First-principles data

compound, space group, case, functional, distance from Pd to its nearest atom (at the core) [Å], Löwdin charge of Pd (at the core) [e], distance of its best site from the core's centre [Å], excess Voronoi volume of its best site in the clean core [%]
Ru, P63/mmc, "Pd on Ru's site at the basal ⟨a⟩ edge dislocation, Burgers vector 1/3⟨11-20⟩, line along ⟨1-100⟩, glide plane (0001), one defect per 9.3 Å of line", PBEsol, 2.58, 0.22, 2.2, 11.2